Within r2SCAN, Ag3NaS8Sc4 [#160] is found to have an atomic volume of 21 Å^3/atom. Mn3Nb6O11 [P-3m1] (double counting: following, bands: pbesol, kelvin: 600, wavelength: 633) was studied in PBEsol+DMFT at 600 K with no U on the anions, paramagnetic, at long wavelengths, where its long-wavelength refractive index from DMFT equals 3.46. AlAsGe2Si2 [#156] was studied in HSE06, where its calculated minimum direct band gap equals 0.49 eV. CaN2Sn [#227] was studied in r2SCAN, where its ΔEf equals -0.6 eV atom⁻¹. vanadium dioxyfluoride [#55] was studied in r2SCAN+U (remark: without LO-TO splitting), where its highest phonon wavenumber at q = 0 (without LO–TO splitting) equals 1123 1/cm. Within r2SCAN+rVV10, U8VMo2Tc [Imm2] is found to have a net magnetic moment μ of 0.0 μB per atom. Within r2SCAN, OsRuW [#63] is found to have a net magnetic moment μ of 0.0 μB per atom. Within r2SCAN+rVV10, the (10-10) surface plane of CsRhTe2 [#194] is found to have a surface energy γ of 0.5 J m-2. Within r2SCAN, AuCuSiTe3 [#9] (temperature: 300) is found to have a direction-averaged phonon thermal conductivity of the isotopically pure crystal at 300 K from the Boltzmann transport equation with r2SCAN of 0.59 W/m-K, a four-phonon scattering rate of heat-carrying phonons normalized to their total rate at 300 K (Boltzmann equation, r2SCAN functional) of 24.6 % and a Λ50 at 300 K (phonon BTE, r2SCAN) of 69.9 nm. LaO4SbSiTh [#57] was studied in r2SCAN, where its ρ equals 7.30 g/cm^3, its ΔE vs. competing phases equals 122 meV per atom and its crystal binding energy relative to isolated atoms equals 6.55 eV atom⁻¹. B4Ir3Ta [#176] was studied in r2SCAN, with independent particles, where its k_film(193 nm) equals 2.09, its n (film, λ = 193 nm) equals 2.27 and its film thickness required to reach an optical density of 3 at 193 nm equals 50 nm. Al4B12TiV [#183] was studied in PBEsol with the coupling to phonons, where its Sommerfeld constant γ equals 14.31 mJ/(mol K²). chalcopyrite cadmium germanium arsenide (start: r²SCAN, carriers: holes) was studied in G0W0@r2SCAN, with spin-orbit coupling where it matters, at 300 K, where its hole DOS effective mass (G0W0) equals 0.21 m_0. Within r2SCAN, the (111) surface of Sc2CdZn [Fm-3m] is found to have a surface energy γ of 1.4 J m-2. LaPt3B [P4mm] was studied in r2SCAN, where its net magnetic moment μ equals 0.0 μB per atom. Within ensemble Monte Carlo (on r2SCAN's valleys corrected by HSE06), chalcopyrite magnesium silicon arsenide [#122] (bands: hse06, direction: fastest, kelvin: 300, field: 100, length: 50) is found to have a Monte Carlo electron mobility along the field of 570 cm2/V·s. ordered SnTe0.75Se0.25 [#6] (temperature: 900, bands: hse06, carriers: electrons, doping: 19) was studied in strained cells' levels (r2SCAN, without spin-orbit coupling), where its electron DP constant equals 5.0 eV. Within HSE06, Be7MgTe8 [#198] is found to have a calculated energy band gap of 2.8 eV. Within Boltzmann equation in r2SCAN, with O's mass set to 4, actinium(III) oxide [#164] (temperature: 300, mass of: O, mass: 4.0) is found to have a κl,avg (300 K, BTE, r2SCAN, mass of one element modified) of 5.95 W/m-K, a largest principal value of the r2SCAN BTE lattice thermal conductivity tensor at 300 K with the mass of one element artificially altered of 6.27 W/m-K, a smallest principal component of the lattice thermal conductivity tensor at 300 K from the Boltzmann transport equation with r²SCAN and a modified mass for one element of 5.31 W/m-K, a lattice thermal conductivity anisotropy κ_max/κ_min at 300 K with one element's mass changed (BTE, r2SCAN) of 1.18, a mean phonon thermal conductivity of the isotopically pure crystal at 300 K from the Boltzmann transport equation in r2SCAN, with the mass of one element altered of 5.95 W/m-K and a mean fractional linewidth ⟨Γ/ω⟩ at T = 300 K from the phonon BTE (r2SCAN, one element assigned a different mass) of 2.90 %. The (01-12) surface plane of MgO4SiZn [#146] was studied in r2SCAN (remark: perhaps lowered by a distortion), where its surface energy γ equals 1.2 J m-2. copper monoselenide [#164] was studied in r2SCAN, where its root-mean-square Fermi speed ⟨v_F²⟩^(1/2) equals 4.09 10⁵ m/s, its plasma energy along the a direction equals 3.84 eV, its plasma frequency along the b axis equals 3.84 eV and its ħω_p,c equals 2.50 eV. Within G0W0@r2SCAN, aluminum trichloride [#167] is found to have a calculated minimum direct band gap (G0W0+SOC) of 6.16 eV and a calculated ΔEg (direct minus fundamental, SOC-corrected G0W0) of 0.00 eV. Within r2SCAN+rVV10, Al2MgP4Si [#31] is found to have a ρ of 2.32 g/cm^3, a ΔE vs. competing phases of 7 meV per atom and a crystal binding energy relative to isolated atoms of 4.15 eV atom⁻¹. Within r2SCAN, the (10-10) surface plane of La4O12Ti3 [#159] is found to have a surface energy γ of 1.1 J m-2.